With PBEsol (partly with r2SCAN force constants) + T-matrix and Boltzmann transport, we obtain for P on O's site in β-Ga2O3 in C2/m (threefold (two tetrahedral Ga neighbors) O site, charge +1, P relaxed off the site, no free-carrier scattering, averaged over directions) (remark: the same calculation in r2SCAN missed its lab check on dopants that give free carriers; the defect's scattering is probably a little low) a lattice thermal conductivity κ<sub>L</sub> (300 K, 1e17 defects/cm³) of 17.0 W m-1 K-1, a lattice component of the thermal conductivity at 300 K with 1 × 10¹⁸ defects per cm³ of 16.9 W m-1 K-1, a lattice thermal conductivity κ<sub>l</sub> (300 K, 1e19 defects/cm³) of 16.4 W m-1 K-1, a phononic thermal conductivity at 300 K with 1 × 10²⁰ defects per cubic centimeter of 13.5 W m-1 K-1 and a phonon thermal conductivity at 300 K and a defect density of 1 × 10²¹ cm⁻³ of 7.87 W m-1 K-1.
With r2SCAN + T-matrix and Boltzmann transport, we obtain for Br<sub>C</sub> in 4H-SiC in P6<sub>3</sub>mc (4H, hex. C site, net charge +3, 1E+20 defects/cc, excl. free-carrier scattering, orientation avg.) (remark: this method missed its lab check on dopants that give free carriers; the defect's scattering is probably a little low) a lattice thermal conductivity at 300 K with a boundary scattering length of 20 nm of 23.8 W m-1 K-1, a lattice thermal conductivity at 300 K with a boundary scattering length of 100 nm of 47.5 W m-1 K-1 and a lattice thermal conductivity at 300 K with a boundary scattering length of 1000 nm of 78.5 W m-1 K-1.
Calculations on Fe<sub>Ga</sub> in gallium nitride GaN (orientation-averaged, defect charge +1, spin moment 4 μ<sub>B</sub>, neglecting scattering by free electrons and holes) with HSE06 (partly with r2SCAN force constants) + T-matrix and Boltzmann transport (remark: the same calculation in r2SCAN missed its lab check on dopants that give free carriers; the defect's scattering is probably a little low; leaves out scattering by the defect's spin or reorientation; from a small supercell, whose images affect the defect strongly) yield a lattice thermal conductivity κ<sub>L</sub> (300 K, 1e17 defects/cm³) of 238 W m-1 K-1, a lattice component of the thermal conductivity at 300 K with 1 × 10¹⁸ defects per cm³ of 237 W m-1 K-1, a lattice thermal conductivity κ<sub>l</sub> (300 K, 1e19 defects/cm³) of 223 W m-1 K-1, a phononic thermal conductivity at 300 K with 1 × 10²⁰ defects per cubic centimeter of 153 W m-1 K-1 and a phonon thermal conductivity at 300 K and a defect density of 1 × 10²¹ cm⁻³ of 59.2 W m-1 K-1.
With r2SCAN + T-matrix and Boltzmann transport, we obtain for O<sub>As</sub> in zinc-blende BAs (q = -1, spin moment 2 μB, O relaxed off-site, defect density 1e20 cm⁻³, without phonon-carrier scattering) (remark: this method missed its lab check on dopants that give free carriers; leaves out scattering by the defect's spin or reorientation) a lattice thermal conductivity at 300 K with defect scattering from the mass difference only of 234 W m-1 K-1 and a phonon thermal conductivity at 300 K with defect-induced force-constant changes but no mass difference of 107 W m-1 K-1.
With r2SCAN + T-matrix and Boltzmann transport, we obtain for C<sub>O</sub> in alpha-Al<sub>2</sub>O<sub>3</sub> (orientation-averaged, 1E20 defects/cm3, defect charge -1 e, 1 unpaired e⁻, free-carrier scattering not included) (remark: this method missed its lab check on dopants that give free carriers; the defect's scattering is probably a little low; leaves out scattering by the defect's spin or reorientation) a phonon thermal conductivity at 300 K with defect-induced force-constant changes but no mass difference of 36.7 W m-1 K-1.
Calculations on P on Zn's site in wurtzite ZnO in P63mc (charge +3, no free-carrier scattering, averaged over directions) with r2SCAN + T-matrix and Boltzmann transport (remark: this method missed its lab check on dopants that give free carriers; the defect's scattering is probably a little low) yield a lattice thermal conductivity κ<sub>L</sub> (300 K, 1e17 defects/cm³) of 48.0 W m-1 K-1, a lattice component of the thermal conductivity at 300 K with 1 × 10¹⁸ defects per cm³ of 47.0 W m-1 K-1, a lattice thermal conductivity κ<sub>l</sub> (300 K, 1e19 defects/cm³) of 40.5 W m-1 K-1, a phononic thermal conductivity at 300 K with 1 × 10²⁰ defects per cubic centimeter of 23.1 W m-1 K-1 and a phonon thermal conductivity at 300 K and a defect density of 1 × 10²¹ cm⁻³ of 8.83 W m-1 K-1.
With r2SCAN + T-matrix and Boltzmann transport, we obtain for As<sub>P</sub> in cubic AlP (neutral defects at 1e20 cm⁻³) (remark: this method missed its lab check) a lattice thermal conductivity at 300 K with defect scattering from the mass difference only of 65.6 W m-1 K-1 and a phonon thermal conductivity at 300 K with defect-induced force-constant changes but no mass difference of 103 W m-1 K-1.
Calculations on Sb<sub>B</sub> in cubic BP (charge state +1, 1 unpaired electron, free-carrier scattering neglected) with PBEsol (partly with r2SCAN force constants) + T-matrix and Boltzmann transport (remark: the same calculation in r2SCAN missed its lab check on dopants that give free carriers; leaves out scattering by the defect's spin or reorientation; from a small supercell, whose images affect the defect strongly) yield a lattice thermal conductivity κ<sub>L</sub> (300 K, 1e17 defects/cm³) of 489 W m-1 K-1, a lattice component of the thermal conductivity at 300 K with 1 × 10¹⁸ defects per cm³ of 459 W m-1 K-1, a lattice thermal conductivity κ<sub>l</sub> (300 K, 1e19 defects/cm³) of 340 W m-1 K-1 and a phononic thermal conductivity at 300 K with 1 × 10²⁰ defects per cubic centimeter of 134 W m-1 K-1.
With r2SCAN + T-matrix and Boltzmann transport, we obtain for Li<sub>Al</sub> in aluminum nitride AlN (1E20 defects/cc, defect charge -2, free-carrier scattering off) (remark: this method missed its lab check on dopants that give free carriers; the defect's scattering is probably a little low) a κ<sub>lat</sub> perpendicular to c at 300 K of 231 W m-1 K-1 and a phonon thermal conductivity parallel to the c-axis at T = 300 K of 208 W m-1 K-1.
Calculations on Be<sub>Al</sub> in aluminum antimonide AlSb (-1 charge state, excluding phonon scattering by free carriers) with HSE06 (partly with r2SCAN force constants) + T-matrix and Boltzmann transport (remark: the same calculation in r2SCAN missed its lab check on dopants that give free carriers; the defect's scattering is probably a little low) yield a lattice thermal conductivity κ<sub>L</sub> (300 K, 1e17 defects/cm³) of 68.6 W m-1 K-1, a lattice component of the thermal conductivity at 300 K with 1 × 10¹⁸ defects per cm³ of 68.2 W m-1 K-1, a lattice thermal conductivity κ<sub>l</sub> (300 K, 1e19 defects/cm³) of 65.1 W m-1 K-1, a phononic thermal conductivity at 300 K with 1 × 10²⁰ defects per cubic centimeter of 49.6 W m-1 K-1 and a phonon thermal conductivity at 300 K and a defect density of 1 × 10²¹ cm⁻³ of 26.4 W m-1 K-1.
Calculations on Se<sub>P</sub> in indium phosphide InP (+1 charge state, excluding phonon scattering by free carriers) with HSE06 (partly with r2SCAN force constants) + T-matrix and Boltzmann transport (remark: the same calculation in r2SCAN missed its lab check on dopants that give free carriers; the defect's scattering is probably a little low) yield a lattice thermal conductivity κ<sub>L</sub> (300 K, 1e17 defects/cm³) of 71.6 W m-1 K-1, a lattice component of the thermal conductivity at 300 K with 1 × 10¹⁸ defects per cm³ of 70.4 W m-1 K-1, a lattice thermal conductivity κ<sub>l</sub> (300 K, 1e19 defects/cm³) of 62.0 W m-1 K-1, a phononic thermal conductivity at 300 K with 1 × 10²⁰ defects per cubic centimeter of 38.1 W m-1 K-1 and a phonon thermal conductivity at 300 K and a defect density of 1 × 10²¹ cm⁻³ of 17.4 W m-1 K-1.
Calculations on Mn on C's site in diamond (C) (charge -1, no free-carrier scattering, 1e20 defects/cm³) with PBEsol (partly with r2SCAN force constants) + T-matrix and Boltzmann transport (remark: the same calculation in r2SCAN missed its lab check on dopants that give free carriers; from a small supercell, whose images affect the defect strongly) yield a lattice thermal conductivity at 300 K with a boundary scattering length of 20 nm of 63.6 W m-1 K-1, a lattice thermal conductivity at 300 K with a boundary scattering length of 100 nm of 168 W m-1 K-1 and a lattice thermal conductivity at 300 K with a boundary scattering length of 1000 nm of 321 W m-1 K-1.
With HSE06 (partly with r2SCAN force constants) + T-matrix and Boltzmann transport, we obtain for Au<sub>i</sub> in Ge (+1 charge state, excluding phonon scattering by free carriers) (remark: the same calculation in r2SCAN missed its lab check on dopants that give free carriers; rough, as it's largely extrapolated to long waves; rough, as an atom is too loosely held to be harmonic) a phonon thermal conductivity at 300 K and a defect density of 1 × 10²¹ cm⁻³ of 9.43 W m-1 K-1.
Calculations on interstitial F in zinc-blende InAs in F-43m (charge -1, no free-carrier scattering, 1e20 defects/cm³) with HSE06 (partly with r2SCAN force constants) + T-matrix and Boltzmann transport (remark: the same calculation in r2SCAN missed its lab check on dopants that give free carriers; the defect's scattering is probably a little low) yield a lattice thermal conductivity at 300 K with defect scattering from force-constant changes only (defect mass neglected) of 18.3 W m-1 K-1.
Calculations on Ga on In's site in bixbyite In2O3 in Ia-3 (S6-symmetric In site, charge +2, no free-carrier scattering) with r2SCAN + T-matrix and Boltzmann transport (remark: this method missed its lab check on dopants that give free carriers; the defect's scattering is probably a little low; rough, as an atom is too loosely held to be harmonic) yield a lattice thermal conductivity κ<sub>L</sub> (300 K, 1e17 defects/cm³) of 13.4 W m-1 K-1, a lattice component of the thermal conductivity at 300 K with 1 × 10¹⁸ defects per cm³ of 13.3 W m-1 K-1, a lattice thermal conductivity κ<sub>l</sub> (300 K, 1e19 defects/cm³) of 12.6 W m-1 K-1 and a phononic thermal conductivity at 300 K with 1 × 10²⁰ defects per cubic centimeter of 9.13 W m-1 K-1.
Calculations on N on O's site in MgO in Fm-3m (neutral, 1 unpaired electron, 1e20 defects/cm³) with PBEsol (partly with r2SCAN force constants) + T-matrix and Boltzmann transport (remark: the same calculation in r2SCAN missed its lab check; leaves out scattering by the defect's spin or reorientation; the change in the bonds probably reaches beyond the atoms calculated; sensitive to a small gap between the defect's levels) yield a lattice thermal conductivity at 300 K with a boundary scattering length of 20 nm of 18.1 W m-1 K-1, a lattice thermal conductivity at 300 K with a boundary scattering length of 100 nm of 28.6 W m-1 K-1 and a lattice thermal conductivity at 300 K with a boundary scattering length of 1000 nm of 37.7 W m-1 K-1.
With PBEsol (partly with r2SCAN force constants) + T-matrix and Boltzmann transport, we obtain for Se<sub>As</sub> in aluminum arsenide AlAs (1E20 defects/cc, defect charge +1, free-carrier scattering off) (remark: the same calculation in r2SCAN missed its lab check on dopants that give free carriers; the defect's scattering is probably a little low; the change in the bonds probably reaches beyond the atoms calculated) a lattice thermal conductivity at 300 K with a boundary scattering length of 20 nm of 7.70 W m-1 K-1, a lattice thermal conductivity at 300 K with a boundary scattering length of 100 nm of 19.9 W m-1 K-1 and a lattice thermal conductivity at 300 K with a boundary scattering length of 1000 nm of 43.5 W m-1 K-1.
With HSE06 (partly with r2SCAN force constants) + T-matrix and Boltzmann transport, we obtain for Al<sub>Si</sub> in beta-Si<sub>3</sub>N<sub>4</sub> (-1 charge state, 1 × 10²⁰ defects per cm³, excluding scattering by free carriers, isotropic average) (remark: the same calculation in r2SCAN missed its lab check on dopants that give free carriers; the defect's scattering is probably a little low; this method makes the pure crystal's conductivity far too high) a lattice thermal conductivity at 300 K with a boundary scattering length of 20 nm of 22.4 W m-1 K-1, a lattice thermal conductivity at 300 K with a boundary scattering length of 100 nm of 53.5 W m-1 K-1 and a lattice thermal conductivity at 300 K with a boundary scattering length of 1000 nm of 110 W m-1 K-1.
With PBEsol (partly with r2SCAN force constants) + T-matrix and Boltzmann transport, we obtain for S<sub>O</sub> in monoclinic HfO<sub>2</sub> in P2<sub>1</sub>/c (mean over directions, uncharged defects at 1×10^20 cm^-3, S relaxed away from the 3-coordinated O lattice site) (remark: the same calculation in r2SCAN missed its lab check; the host's anharmonic force constants fit less well than usual) a lattice thermal conductivity at 300 K with a boundary scattering length of 20 nm of 4.71 W m-1 K-1, a lattice thermal conductivity at 300 K with a boundary scattering length of 100 nm of 7.18 W m-1 K-1 and a lattice thermal conductivity at 300 K with a boundary scattering length of 1000 nm of 9.98 W m-1 K-1.
With PBEsol (partly with r2SCAN force constants) + T-matrix and Boltzmann transport, we obtain for Sb on As's site in zinc-blende GaAs in F-43m (neutral, 1e20 defects/cm³) (remark: the same calculation in r2SCAN missed its lab check) a lattice thermal conductivity at 300 K with a boundary scattering length of 20 nm of 5.55 W m-1 K-1, a lattice thermal conductivity at 300 K with a boundary scattering length of 100 nm of 11.4 W m-1 K-1 and a lattice thermal conductivity at 300 K with a boundary scattering length of 1000 nm of 20.6 W m-1 K-1.
With HSE06 (partly with r2SCAN force constants) + T-matrix and Boltzmann transport, we obtain for the O vacancy in zinc indium gallium oxide ZnInGaO<sub>4</sub> in R3m (ordered structure, O site coordinated by 1 Ga and 3 In, neutral charge state, directionally averaged) (remark: the same calculation in r2SCAN missed its lab check; the real, disordered material conducts heat much less well; a lower structure may have been missed; this charge state may not be the stable one) a lattice thermal conductivity κ<sub>L</sub> (300 K, 1e17 defects/cm³) of 25.4 W m-1 K-1, a lattice component of the thermal conductivity at 300 K with 1 × 10¹⁸ defects per cm³ of 25.2 W m-1 K-1, a lattice thermal conductivity κ<sub>l</sub> (300 K, 1e19 defects/cm³) of 23.9 W m-1 K-1, a phononic thermal conductivity at 300 K with 1 × 10²⁰ defects per cubic centimeter of 18.4 W m-1 K-1 and a phonon thermal conductivity at 300 K and a defect density of 1 × 10²¹ cm⁻³ of 9.80 W m-1 K-1.
With HSE06 (partly with r2SCAN force constants) + T-matrix and Boltzmann transport, we obtain for F<sub>Si</sub> in Si (charge state +1, off-center F, free-carrier scattering neglected, defect concentration 1×10²⁰ cm⁻³) (remark: the same calculation in r2SCAN missed its lab check on dopants that give free carriers; from a small supercell, whose images affect the defect strongly; rough, as an atom is too loosely held to be harmonic; rough, as it relaxed to another structure than r2SCAN's; that move may be an artifact of one k-point; rough, as its distortion may be an artifact of one k-point) a lattice thermal conductivity at 300 K with defect scattering from the mass difference only of 166 W m-1 K-1 and a phonon thermal conductivity at 300 K with defect-induced force-constant changes but no mass difference of 31.2 W m-1 K-1.
With HSE06 (partly with r2SCAN force constants) + T-matrix and Boltzmann transport, we obtain for Cr<sub>Si</sub> in zinc-blende Ge<sub>0.5</sub>Si<sub>0.5</sub> (ordered structure, neutral charge state, 2 unpaired electrons) (remark: the same calculation in r2SCAN missed its lab check; leaves out scattering by the defect's spin or reorientation; from a small supercell, whose images affect the defect strongly; the real, disordered material conducts heat much less well) a lattice thermal conductivity κ<sub>L</sub> (300 K, 1e17 defects/cm³) of 132 W m-1 K-1, a lattice component of the thermal conductivity at 300 K with 1 × 10¹⁸ defects per cm³ of 124 W m-1 K-1, a lattice thermal conductivity κ<sub>l</sub> (300 K, 1e19 defects/cm³) of 94.0 W m-1 K-1, a phononic thermal conductivity at 300 K with 1 × 10²⁰ defects per cubic centimeter of 46.4 W m-1 K-1 and a phonon thermal conductivity at 300 K and a defect density of 1 × 10²¹ cm⁻³ of 16.5 W m-1 K-1.
With PBEsol (partly with r2SCAN force constants) + T-matrix and Boltzmann transport, we obtain for Ga on B's site in BN in F-43m (neutral, 1e20 defects/cm³) (remark: the same calculation in r2SCAN missed its lab check) a lattice thermal conductivity at 300 K with a boundary scattering length of 20 nm of 58.3 W m-1 K-1, a lattice thermal conductivity at 300 K with a boundary scattering length of 100 nm of 142 W m-1 K-1 and a lattice thermal conductivity at 300 K with a boundary scattering length of 1000 nm of 240 W m-1 K-1.